At the r2SCAN+U level, Sr3CoRhO6 [C2/c] shows a magnetisation μ0M of 0.32 T. At the r²SCAN level, MgPd3O6 [Cmmm] shows a me* of 1.80 mₑ. At the r²SCAN level, RhAgZn2 [P4/mmm] shows a mean Bader effective charge QB of Rh of -0.53 e, a mean Bader effective charge QB of Ag of -0.23 e and a mean Bader effective charge QB of Zn of 0.38 e. At the r2SCAN+U level, Ca2MnGeO6 [P21/c] shows a net magnetic moment μ of 0.30 μB/atom. At the r2SCAN+rVV10 level, Cs3Np3SnS8 [R-3m] shows a centroid of the occupied Sn 5s PDOS (EF = 0) of -6.42 eV, a per-atom electron population of the occupied Sn(5p) states of 1.8, a per-atom electron population of the occupied S(3p) states of 4.7 and a centroid of the occupied S 3p PDOS (EF = 0) of -3.05 eV. According to r²SCAN, Sc5ZnGa4 [P4/mmm] has a per-atom electron population of the occupied Ga(4p) states of 2.4 and a centroid of the occupied Ga 4p PDOS (EF = 0) of -2.67 eV. At the r2SCAN+rVV10 level, C13H22N2O [P-1] shows a second-order elastic constant C24 of 1.4 GPa, a second-order elastic constant C25 of 0.7 GPa, a second-order elastic constant C26 of -1.4 GPa, a second-order elastic constant C34 of 1.5 GPa, a second-order elastic constant C35 of -2.9 GPa and a second-order elastic constant C36 of 0.7 GPa. According to r²SCAN, La2FePd3As4 [P-4m2] has an orbital-resolved DOS at EF for La 5d (eV⁻¹ per La atom) of 0.60, an orbital-resolved DOS at EF for La 4f (eV⁻¹ per La atom) of 0.11, an orbital-resolved DOS at EF for Fe 3d (eV⁻¹ per Fe atom) of 1.65, an orbital-resolved DOS at EF for Pd 4d (eV⁻¹ per Pd atom) of 0.17, an orbital-resolved DOS at EF for As 4s (eV⁻¹ per As atom) of 0.024 and an orbital-resolved DOS at EF for As 4p (eV⁻¹ per As atom) of 0.22. According to HSE06, Sr3YNi2O8 [Amm2] has a calculated Eg (one spin channel) of 2.92 eV. According to r²SCAN, LiSmEu2O4 [Pnma] has a Pugh's ratio B/G of 1.64, a longitudinal wave velocity of 4.90 km s⁻¹, a transverse wave speed cT of 2.84 km s⁻¹, a mean sound speed of 3.15 km s⁻¹, a Debye temperature (ΘD) of 387 K and a minimum lattice contribution to the thermal conductivity of 1.0 W/mK. According to r2SCAN+rVV10, SrCaSn2Br8 [P2/m] has a me* of 0.66 mₑ. According to r²SCAN, La2AuZnGe2 [Pmm2] has an orbital-resolved DOS at EF for La 5d (eV⁻¹ per La atom) of 1.03, an orbital-resolved DOS at EF for La 4f (eV⁻¹ per La atom) of 0.069, an orbital-resolved DOS at EF for Au 5d (eV⁻¹ per Au atom) of 0.083, an orbital-resolved DOS at EF for Zn 3d (eV⁻¹ per Zn atom) of 0.013, an orbital-resolved DOS at EF for Ge 4s (eV⁻¹ per Ge atom) of 0.010 and an orbital-resolved DOS at EF for Ge 4p (eV⁻¹ per Ge atom) of 0.17. At the r²SCAN level, ZrIrIn5 [P4/mmm] shows a small-sphere absorption in water over the 400–700 nm range of 14 μm²/μm³ and a small-sphere absorption in water over the 700–1350 nm range of 6.2 μm²/μm³. At the r2SCAN+U shifted to the HSE06 gap level, Mg2NiNb2O8 [C2/c] shows a direct-transition absorption onset at α = 1 × 10⁴ cm⁻¹ of 4.89 eV, a calculated absorption onset relative to the band gap of 0.37 eV, a direct-transition absorption onset at α = 10 × 10⁴ cm⁻¹ of 5.03 eV, a direct absorption coefficient at 589 nm of 0.00 per μm and an ideal PCE at 0.5 μm absorber thickness (direct transitions only) of 0.0 %. At the r2SCAN+rVV10 level, La5YSe6 [C2/m] shows a small-sphere absorption in water over the 400–700 nm range of 38 μm²/μm³ and a small-sphere absorption in water over the 700–1350 nm range of 16 μm²/μm³. According to r²SCAN, LaCu2Ga [R-3m] has an ε′(633 nm) of -7.0 and an ε2 at 633 nm of 13. At the r2SCAN shifted to the HSE06 gap level, LaTa(PO4)2(SO4) [Cc] shows a long-wavelength limit of the optical refractive index n∞ of 1.66, an electronic dielectric constant of 2.76, a real refractive index (589 nm) of 1.69, a birefringence Δn at long wavelengths of 0.018, a double refraction for 589 nm light of 0.021 and an Abbe's number of 38. According to r2SCAN+rVV10, LaCeI4 [P2/m] has a DOS at EF with SOC of 0.76 per eV per atom. At the r²SCAN level, Ba2Ir2Zn3Ga [Cm] shows a ρλ along the worst axis of 32.9 ×10⁻¹⁶ Ω m². At the r²SCAN level, Mg6Sn3Bi [Cmc21] shows a per-atom electron population of the occupied Bi(6p) states of 4.4 and a centroid of the occupied Bi 6p PDOS (EF = 0) of -1.90 eV. At the r²SCAN level, NiRh2Pt6 [C2/m] shows a D(EF) of 1.15 per eV per atom. At the r2SCAN+rVV10 level, Cm2SBr4 [C2/c] shows an E_f of -2.11 eV atom⁻¹. According to r2SCAN+rVV10, Fr2H2Po [C2/c] has an energy separation ΔE to the next valence band of 0.00 eV. At the r2SCAN+U level, Y2MgCoO6 [R-3] shows a net magnetic moment μ of 0.00 μB/atom.